First-principles data

Q: What does DFT (r2SCAN) give for Sn5CGe4 (I-4)?
A: The volume is 25.7 Å³/atom.